Calculated properties

| Formula | Space group | Case | Method | Result |
|---|---|---|---|---|
| ZnNi₃Cr₂ | P4/mmm, tetragonal | - | vdW-DF2 | density of states N(E) averaged over approximately EF ± 0.4 eV 0.983 states/eV per atom; spin polarisation near the Fermi level 4.31 % |
| TaRuN2 | P-3m1 | - | r2SCAN+D3(BJ)-ATM+SOC | density of states N(E) averaged over approximately EF ± 0.4 eV 0.545 states/eV per atom |
| W₂NaO₄ | Fd3̄m, cubic | under 3 GPa pressure | PBE | density of states N(E) averaged over approximately EF ± 0.4 eV 0.654 states/eV per atom |
| W₃NbSe₈ | P6̄m2, hexagonal | +2% (0001) biaxial strain | LAK | density of states N(E) averaged over approximately EF ± 0.4 eV 0.214 states/eV per atom |
| As₂AlB₃N₆ | P3m1, trigonal | under 6 GPa pressure | PBE | density of states N(E) averaged over approximately EF ± 0.4 eV 0.176 states/eV per atom |
| MoW₅N₆ | Imm2, orthorhombic | +4.5% (001) biaxial strain | rSCAN | density of states N(E) averaged over approximately EF ± 0.4 eV 0.395 states/eV per atom |
| Ga₃Nd | Pm3̄m, cubic | -0.8% (001) biaxial strain | r2SCAN+rVV10 | density of states N(E) averaged over approximately EF ± 0.4 eV 0.677 states/eV per atom |
| covellite CuS | P63/mmc | - | PBEsol | density of states N(E) averaged over approximately EF ± 0.4 eV 0.300 states/eV per atom |